Calculated properties

AgCuCoSn in Pmmm by r2SCAN (remark: without LO-TO splitting) -> highest optical phonon frequency at Γ 210 cm^-1
Br1 F2 I3 Li2 in #107 by PBEsol (remark: without LO-TO splitting) -> highest optical phonon frequency at Γ 269 cm^-1